Simulation summary

Within DFT-r2SCAN, an O atom (bonded to 2 In and 2 Zn; to 2 In and 1 Zn without the defect; 2.42 Å from the defect) at interstitial H (charge -1; as a hydroxyl; nearest metals Zn at 2.4 Å, Zn at 2.4 Å, In at 2.5 Å, Ga at 2.6 Å and In at 2.6 Å) in a-InGaZnO4 obtained at a quenching rate of 270 K ps⁻¹ (remark: such values missed their lab check; a learned potential made the glass; metals trap two of the electrons, and in HSE06 such forms are almost never as stable as charge +1) is found to have a ¹⁷O quadrupole coupling C_Q (eQV_zz/h) of 2.45 MHz and an electric-field-gradient (EFG) asymmetry η of 0.88.